{"compound": "TiVZn₆", "space_group": "P4/mmm", "method": "r2SCAN", "mean atomic volume [Å³/atom]": 14}
{"compound": "AlV", "space_group": "P-6m2", "system": "under biaxial strain of -0.75% in the (0001) plane", "method": "PBEsol", "lattice parameter a [Å]": 2.710, "length of lattice vector c [Å]": 4.389, "ρ [g cm⁻³]": 4.635, "avg. NN distance rNN [Å]": 2.695, "minimum first-shell distance around Al [Å]": 2.695, "largest Al–ligand distance in the first coordination shell [Å]": 2.710}
{"compound": "CdHgSeTe", "space_group": "P3m1", "system": "-1.5% axial strain along [0001] at fixed cross-section", "method": "PET-OMAD-S (machine-learned potential)", "remark": "without LO-TO splitting", "top zone-centre optical mode [cm⁻¹]": 164}
{"compound": "WTe₂ (tungsten ditelluride)", "system": "isolated sheet, uniaxially strained in-plane by +1.6%, normal to a shortest lattice vector, remaining dimensions unchanged", "method": "PBEsol", "valence band maximum below the vacuum level [eV]": 4.8}
{"compound": "YScNb2O8", "space_group": "P2", "system": "+1.5% biaxial strain in the (001) plane", "method": "MACE-MPA-0 (machine-learned potential)", "mean atomic volume [Å³/atom]": 13}
{"compound": "Na₂Nb₂O₃S₃", "space_group": "R3", "method": "r2SCAN", "remark": "doubtful", "electron effective mass [m₀]": 0.97}
{"compound": "rhombohedral lanthanum gallate", "space_group": "R-3c", "system": "R3c before relaxation", "method": "PBEsol", "relative total energy (R-3c phase taken as zero) [meV per atom]": 0.00}
{"compound": "PbGeSSe", "space_group": "Pmc2₁", "system": "under biaxial strain of -0.5% in the (010) plane", "method": "LAK", "remark": "doubtful: it relaxed to a cell whose proportions differ from the given one's by over 8%", "directionally averaged hole effective mass (harmonic mean) [m₀]": 1.335, "ΔE vs. the undeformed cell [meV per atom]": 0.159, "half-trace of the in-plane stress tensor (compression negative) [GPa]": -0.190}
{"compound": "Pb2ZrTiO6", "space_group": "P4mm", "system": "+2.4% biaxial strain in the (001) plane, other dimensions held", "method": "LDA", "ΔE vs. the undeformed cell [meV per atom]": 15.21, "half-trace of the in-plane stress tensor (compression negative) [GPa]": 7.519}
{"compound": "SrRuO₂S", "space_group": "P4/mmm", "method": "PBE", "lattice parameter a [Å]": 3.970, "length of lattice vector c [Å]": 4.959, "ρ [g cm⁻³]": 5.368, "avg. NN distance rNN [Å]": 2.249}
{"compound": "KCa4AsO3", "space_group": "P-6m2", "method": "r2SCAN", "electron effective mass [m₀]": 0.42}
{"compound": "AuInSn", "space_group": "P3m1", "method": "PBE", "ρ [g cm⁻³]": 9.534, "avg. NN distance rNN [Å]": 2.847, "lattice parameter a [Å]": 3.735, "length of lattice vector c [Å]": 6.206, "mean distance between the gold site and the 6 closest atoms [Å]": 2.850}
{"compound": "Ti₄AlC₂As", "space_group": "P-6m2", "system": "ε_[1-100] = +2%, uniaxial", "method": "PBEsol", "mean atomic volume [Å³/atom]": 13}
{"compound": "Ni₄GaAl₇", "space_group": "R3m", "method": "MACE-MPA-0 (machine-learned potential)", "lowest q = 0 optical phonon frequency ν_opt (minus sign if imaginary) [cm⁻¹]": 72.11}
{"compound": "GaFe₃O₆", "space_group": "R3", "system": "same cell size and shape as InFe₃O₆", "method": "HSE06", "highest spin moment of any atom [μB]": 4.181}
{"compound": "MgCd₂ZnSe₄", "space_group": "P3m1", "method": "PET-OMat-S+D3(BJ) (machine-learned potential)", "mean atomic volume [Å³/atom]": 26}